Calculated properties

Task: estimate the r²SCAN+rVV10 result for C12H12NaO12Yb (C2221, orthorhombic).
Answer: spontaneous magnetization 0.031 T

Task: estimate the DFT-r2SCAN result for Na2NpF8 (I4/mmm).
Answer: spontaneous magnetization 0.074 T

Task: estimate the DFT-r2SCAN result for Sc6 Se3 Sn1 (P21/m, monoclinic).
Answer: spontaneous magnetization 0.024 T and spin polarization at the Fermi level 2 %

Q: What does r²SCAN+rVV10 give for Au1 Sb3 Te4 Y8 (R-3m, rhombohedral)?
A: The spontaneous magnetization is 0.022 T and the spin polarization at the Fermi level is -48 %.